First-principles data

BLYP predicts that ordered Si0.5Sn0.5 (#156) has a formation energy of 0.23 eV per atom.